DFT results

compound  symmetry  functional  remark  magnetic moment [μB/atom]  expt.
Ti-Ni-Ga compound TiNi8Ga3  Immm  r2SCAN  -  0.00  -
In-Sn compound In6Sn5  I4/mmm  PBEsol  -  0.00  -
Pd-Pt-Cd-In compound Pd2PtCd2In  Pmc2_1  r2SCAN  -  0.00  -
ordered Sr0.25Ca0.75SnO3  Pm  r2SCAN  -  0.00  -
CaLuTaN3  C2/m  HSE06  -  0.00  -
Ga3 H3 P4  Cmc2_1  HSEsol  -  0.00  -
CuZn2Te2I  P3m1  HSEsol  -  0.00  -
cesium zinc indium telluride CsZnInTe3  C2/c  r2SCAN+rVV10  -  0.00  -
calcium yttrium carbide Ca2YC6  I4/mmm  r2SCAN  -  0.00  -
palladium platinum gold oxide Pd19Pt2Au6O30  C2/m  r2SCAN  -  0.00  -
CuNbO3  R-3c  HSE06  -  0.00  -
HfTa2C3  Immm  r2SCAN  -  0.00  -
B1 Ba3 F1 O4  I4/mcm  r2SCAN  -  0.00  -
iridium silicide Ir5Si3  Pbam  r2SCAN  -  0.00  -
I2 Sb1 Sc2  P-3m1  r2SCAN  -  0.00  -
Cs-Rb-Au-In compound Cs2Rb6AuIn11  R-3c  r2SCAN  -  0.00  -
ordered RuGe0.4375Si0.5625  R3  r2SCAN  -  0.00  -
barium cadmium titanium oxide Ba3CdTi4O12  Im-3m  HSE06  -  0.00  -
ordered AgCu2TaTe0.5Se3.5  Pm  r2SCAN+rVV10  -  0.00  -
ordered Mg0.5Cd2.5As2  Pmmn  r2SCAN+rVV10  -  0.00  -
Th-Ni-In compound Th3Ni4In13  Pm-3n  r2SCAN  -  0.00  -
C14H24  C2/m  HSE06+D3  -  0.00  -
O2 Te1  I4_1/amd  HSE06  -  0.00  -
Nb2VO4  P1  r2SCAN+U  the magnetic order is undecided  0.05  -
mercury gallium oxide HgGa2O4  Fd-3m  r2SCAN  -  0.00  -
Al1 As1 Te3  R3m  HSEsol  -  0.00  -
Cs2GeCl4  Pnma  r2SCAN+rVV10  -  0.00  -
Ag2 O5 Si1 Zn2  C2  r2SCAN  -  0.00  -
Al4 Ge1 Li4 Na12 Te12  I23  HSE06  -  0.00  -
scandium gallium oxide Sc4Ga2O9  Cmc2_1  PBE0  -  0.00  -
RbGaSi7P2  Pm  HSE06  -  0.00  -
iron aluminum oxide FeAlO3  R3c  r2SCAN+U  -  0.00  FeAlO3 (orthorhombic, Pna21): saturation moment per atom 0.08 μB (powder, approximate, spontaneous magnetization per Fe)